Calculated properties

BaV2Nb2O9 (space group Cmc2_1, #36) was studied in PBE+U, where its E_form equals -2.88 eV atom⁻¹.

Within RPBE, LuSi2NbO8 (space group I-4m2, #119) (remark: doubtful: it includes the strain energy of another functional's geometry) is found to have an E_form of -2.60 eV atom⁻¹.

In4PbSi (space group R3m, #160) was studied in GGA-PBE (remark: doubtful: it includes the strain energy of another functional's geometry), where its E_form equals 0.19 eV atom⁻¹.

Within SevenNet-l3i5 (machine-learned potential), BaPbZr2O6 (space group Pmm2, #25) is found to have an E_form of -2.82 eV atom⁻¹.

Within GGA-PBE, ScIn2YN4 (space group P3m1, #156) is found to have an E_form of -0.76 eV atom⁻¹.

Within GGA-PBE, Ta2NbSbO10 (space group Pmm2) (remark: doubtful: it includes the strain energy of another functional's geometry) is found to have an E_form of -2.26 eV atom⁻¹.

GaS (space group I4/mcm, #140) was studied in WC (remark: doubtful: it includes the strain energy of another functional's geometry), where its E_form equals -0.49 eV atom⁻¹. In the lab, GaS (P63/mmc) shows a formation enthalpy of -50 kcal/mol (298 K).

Within GGA-PBEsol, ordered Ba0.5Sr0.5Hf0.5Zr0.5O3 (space group Pmmm, #47) is found to have an E_form of -3.37 eV atom⁻¹.